With HSE06 on r2SCAN geometries, we obtain for a hydroxyl's O at interstitial H (charge +1) in amorphous InGaZnO4 generated with a cooling rate of 270 K/ps (remark: such values missed their lab check; a learned potential made the glass; some sites include a lasting rearrangement of the glass) a ¹⁷O NMR quadrupolar coupling magnitude abs(C_Q), averaged over 32 sites of 5.61 MHz, a lower end of the range of ¹⁷O C_Q magnitudes across 32 sites of 2.80 MHz, a largest absolute ¹⁷O NQCC (C_Q) of 32 oxygen sites of 7.21 MHz, a 1σ variation over 32 sites in the unsigned ¹⁷O NMR quadrupolar coupling C_Q of 0.97 MHz, a mean magnitude of the ¹⁷O quadrupolar coupling constant C_Q over the 6 sites coordinated by 2 In and 1 Zn of 5.40 MHz and a mean magnitude of the ¹⁷O quadrupolar coupling constant C_Q over the 4 sites coordinated by 1 In and 1 Ga of 6.38 MHz.